Computed values

Ca2RhZn3 intermetallic (R-3m, rhombohedral), neutral V_Rh defect, relative to the pure elements, supercell of 24 atoms by HSE06 (remark: doubtful: it includes the strain energy of another functional's geometry) → formation energy 2.32 eV
cesium silver chloride (CsAgCl2) (P4/nmm, tetragonal) by PBEsol → computed widest gap near the Fermi level 2.170 eV, computed gap between filled and empty levels 2.170 eV; vs experimental value: CsAgCl2 (Cmcm): optical gap = 4.38 eV (powder, indirect, microcrystals grown with NaCl additive (Na/Ag = 0.5), Tauc plot)